Compound  Symmetry  System  Functional  Remark  Result
reaction Ir(C2H4)2(acac)(g) + 9/2 CH3OH(g) → Ir(s) + Hacac(g) + 9/2 HCHO(g) + 4 CH4(g)  -  Hacac: acetylacetone (enol), acac: acetylacetonate  ωB97M(2) with measured sublimation enthalpies  the same calculation in ωB97M-V missed its lab check  reaction enthalpy at 298 K 0.25 eV
interfacial Sn at coincident Ru(0001)/3C-SiC(111) (Si-terminated)  -  A = 0.76 nm² per solute, coincidence lattice of 4:3 surface meshes, azimuthal rotation 30°, SiC strained by 1.4% and 1.4%  DFT (PBEsol)  the same calculation in r2SCAN missed its lab check; an idealized interface, with no sites tried inside the SiC; includes a transfer of charge that parted faces wouldn't have  Rice-Wang change in the work of separation per solute atom (negative if embrittling) (solute on the SiC fracture surface) -1.68 eV
gaseous iPr-amd  -  name: the neutral radical of the N,N'-diisopropylacetamidinato ligand  binary-encounter-Bethe (BEB) theory on Hartree-Fock orbitals with an ωB97M-V threshold  not checked against measurements  electron-impact ionization rate coefficient (Maxwellian electrons, kT = 2 eV) 4.3e-16 m³/s; electron-impact ionization rate coefficient (Maxwellian electrons, kT = 3 eV) 3.6e-15 m³/s
α-cristobalite SiO2(101) with 4.9 single silanols per nm²  -  band of the antisymmetric deformation of CH3 bonded to In (4 modes per cell) at the reacting site after the step O-SiMe3* + InMe3 → O-InMe2* + SiMe4 (earlier: SiMe3(NMe2) binds at O-H and loses NMe2 as HNMe2), 1.6 nm² cell  rev-vdW-DF2  not checked against measurements; the product may have lower forms  infrared intensity (per cell, field normal to the surface) 2.0 km/mol
the reaction SiHCl3* → SiHCl2* + Cl* on Si-terminated tetragonal WSi2(112) precovered with 12.9 O per nm²  -  1.24 nm² cell  r2SCAN+rVV10//rev-vdW-DF2  not checked against measurements; the surface itself rearranges; may include a further rebuilding of the surface  reaction energy (each species adsorbed separately) -0.50 eV
the aqueous conversion of [Ge(H2PO4)2(OH)3]⁻ (trigonal bipyramidal, singlet, ligand bound by 2 phosphoryl O, protonated at phosphoryl O ×4) to [Ge(HPO4)(H2PO4)(OH)2]⁻ (tetrahedral, singlet, ligand bound by 2 phosphoryl O, protonated at phosphoryl O ×3)  -  balanced by liquid water; ligand, in any protonation state: phosphate  ωB97M-V/SMD//B3LYP-D4 with no outer waters  not checked against measurements  standard Gibbs energy change at 25 °C -6.4 kJ/mol
SiCl4 adsorbed on the Ni/Si-terminated (111) surface of NiSi precovered with Ni at 7.8 nm⁻²  -  1.16 nm² surface supercell  optB88-vdW//rev-vdW-DF2  the same calculation in rev-vdW-DF2 missed its lab check on clean surfaces  adsorption energy (negative if bound) -0.93 eV
ordered Hf0.5Zr0.5O2  P-1, triclinic  Hf-site Ca, alloy with an ordered atomic arrangement  r2SCAN with HSE06 band edges + a polaron self-interaction correction  a charge may not be stable  zero phonon line (electron capture at charge -1) 4.27 eV; relaxation energy (electron capture at charge -1) 1.41 eV; mean phonon energy (electron capture at charge -1) 62 meV; lower bound on the Huang Rhys factor (electron capture at charge -1) 22.9; classical barrier to nonradiative capture (electron capture at charge -1) 1.44 eV; emission width at 300 K (electron capture at charge -1) 0.76 eV
GaN(0001) with three Cl for every four top Ga atoms  -  one impact of a neutral 5 eV H atom, normal impact, aimed 0.1 Å from the top Ga atom, perpendicular distances of the path 1.78 Å to Cl 1.8 Å above the top and 1.85 Å to Cl 1.8 Å above the top, slab temperature 0 K, at the largest force on the projectile  RPBE on r2SCAN geometries  not checked against measurements; one trajectory, not a mean  potential energy (relative to the slab at rest and the projectile far away) 4.92 eV
palladium monosilicide  Pnma, orthorhombic  freestanding 0.84-nm-thick (100)-oriented thin film, [001] transport at 300 K, 12 atomic layers, two Si-terminated surfaces with an as-cut outer Si–Pd interlayer distance of 0.97 Å  PBEsol on rescaled r2SCAN geometries  not checked against measurements  ballistic conductance per width (Fermi level shifted by -0.2 eV) 3.70 G₀/nm; ballistic conductance per width (Fermi level shifted by -0.1 eV) 3.22 G₀/nm; ballistic conductance per width (Fermi level shifted by +0.1 eV) 3.74 G₀/nm; ballistic conductance per width (Fermi level shifted by +0.2 eV) 4.31 G₀/nm
V_In near the Al2O3/In-terminated InP(001) interface  -  depth 0.2 Å into InP from interface 1 (top cation-terminated InP(001)/Al2O3 interface), bonded to 3 O and 2 P  TASK  one site in one model; a metastable level in HSE06; includes a wider rearrangement of the stack; not converged with the cell's size; the same calculation in HSE06 missed its lab check  transition level above valence band of InP (0/-1) 0.66 eV
gas-phase ligand exchange between NiHCl and SiH4 to form NiH2 and SiH3Cl  -  -  ωB97X-D3(BJ)  -  Si-Cl distance (new bond in the second product) 2.05 Å; Si-Cl Mayer bond order (new bond in the second product) 1.13; Hirshfeld charge on the Si in the second product 0.34 e
c-boron nitride  -  N self-interstitial, μ_tot(q = +1) = 2 μB, μ_tot(q = 0) = 1 μB  DD-r2SCAN  -  transition level above valence band (+1/0) 2.30 eV; transition level below conduction band (+1/0) 4.38 eV
copper  Fm-3m, cubic  I atom adsorption on the (100) surface, I adsorbed in the middle of the terrace on unreconstructed vicinal (9 -1 1), binding to 2 terrace Cu, 11.4 Å wide terraces, one I every 7.6 Å along the [011] step direction  DFT (PBEsol)  not checked against measurements; on a coarse k-mesh; may be a saddle  energy above its best site in the terrace's middle 0.31 eV
beta-gallium oxide  -  Ga-site Be complexed with Ga-site Be, charge -1, spin 1/2, on the Ga site with 4 O at a mean 1.84 Å and the Ga site with 4 O at a mean 1.84 Å, about Cs symmetry, nucleus: Ga with 6 O at 1.92 to 2.21 Å, 4.41 Å from the atom with the most spin, mean of 2 alike  PBEsol on HSE06 geometries  -  quadrupole coupling eQVzz/h of ⁶⁹Ga 11.6 MHz; net spin on the atom (in its Voronoi cell) 0.000 electrons
SiO2/4H-SiC (polar faces, model 4)  -  C atom (bonded to 1 P at 1.80 Å and 3 Si at 1.90 to 1.96 Å; bonded to the added P; 1.3 Å into the 4H-SiC from the interface at the Si face (0001) of 4H-SiC) at a C dangling bond (backed by three C, a C on a Si site of the top layer) with P in place of the C (charge +1; spin moment 1 μB; 0.8 Å into the 4H-SiC from the interface at the Si face (0001) of 4H-SiC) in a stack  hybrid DFT (HSE06)  one small model of the interface  intrinsic-atomic-orbital (IAO) charge of C (ground state) -1.01 e
aqueous Sn-O scission with F⁻ as the etching species (SnF3-OSn(OH)3 cluster for SnO2)  -  3 extra explicit H2O, [etchant] = 1 M, incoming ligand coordinates to the metal first  LC-ωPBE-D3(BJ)/SMD//B3LYP-D4  this method missed its lab check; no saddle was found, so a constrained structure stands in for it; includes the metal's uptake of water; the metal may hold too few waters; forms with a further bridge, which can be much lower, were left out  Gibbs energy of the second transition state relative to the separated reactants (Sn-O breaks, 25 °C) -113.2 kJ/mol
transition state 1 of Si-N bond cleavage in SiF3-NHSiF3, modelling silicon nitride, by HF with the H3O⁺ cation in water  -  3 further explicit waters, etchant at 1 mol/L, its parts already together, associative path; at this point: Si-F forms and H transfer  ωB97M-V/SMD//B3LYP-D4  -  Si-N Wiberg bond order (bond to the leaving group) 0.78; intrinsic atomic orbital charge on the central Si 2.08 e; intrinsic atomic orbital charge on the leaving N -1.23 e; Si-F Wiberg bond order (forming bond) 0.10
molybdenum disilicide (10-11)  P6222, hexagonal  C40 structure, 17.0 Å slab, relaxed in the 1×1 cell, a cut that shares one atomic plane's atoms between the two sides, with Si outermost on both sides, for the Si atom 1.02 Å below the outermost atom  DFT (r2SCAN)  r2SCAN probably overstates the clean faces' magnetism; treated as a metal, though r2SCAN gives it a small gap  outward displacement from the bulk site -0.01 Å; lateral displacement from the bulk site 0.11 Å; Bader charge -0.14 e; shortest Si-Si distance 2.508 Å
tantalum nitride  P-62m, hexagonal  migration of the Ti interstitial  DFT (r2SCAN)  -  Bader charge of Ti (at the transition state) 0.93 e; magnetic moment of Ti (at the transition state) 0 μB; relaxation volume (at the transition state) 19.0 Å³; shortest Ti-N distance (at the transition state) 1.87 Å; shortest Ti-Ta distance (at the transition state) 2.16 Å
an extra Rh atom in amorphous AlN  -  charge +1, Fermi level at mid-gap, mean over cells' lowest sites  DD-PBE0 on r2SCAN geometries  not checked against measurements; a learned potential made the glass; the glass settled further in some cells  solution energy (against a free Rh atom) -3.00 eV
amorphous-phase InGaZnO4  -  reaction Ga-O + CH3OH → Ga-OCH3 + H-O of one molecule with one Ga-O bond, at a representative 2.01 Å Ga–O bond, attacked Ga coordinated by 5 O, leaving O by 2 Ga and 2 Zn at 89°, 106° and 126° to the bond  r2SCAN+rVV10  this method missed its lab check on reaction energies; a learned potential made the glass; other bonds change too; the search is unsure in glasses with a metal; the molecule falls apart with no barrier; includes a lasting rearrangement of the glass  reaction energy (from the free gas and the empty glass, negative if favourable) 1.32 eV
aqueous etch step in which HF and H3O⁺ together break the Si-O bond of the Ga-silicate cluster Si(OH)3-OGa(OH)2(H2O)  -  extra explicit H2O: 3, etchant: 1 mol/L, preassociated, mechanism: associative  ωB97M-V/C-PCM//B3LYP-D4  this method missed its lab check; the metal has fewer neighbors than in many solids, so may react far more easily than its film; the metal may hold too few waters; forms with a further bridge, which can be much lower, were left out  log10 of the Eyring rate per bond in s⁻¹ (25 °C, 1 mol/L of preassociated etchant) 1.7
gaseous AsH2Cl  -  name: chloroarsine  binary-encounter-Bethe (BEB) theory on G0W0 levels//ωB97X-D3(BJ)  not checked against measurements  total electron-impact ionization cross section at 100 eV 7.81 Å²; total electron-impact ionization cross section at 200 eV 5.82 Å²; total electron-impact ionization cross section at 500 eV 3.24 Å²; total electron-impact ionization cross section at 1000 eV 1.92 Å²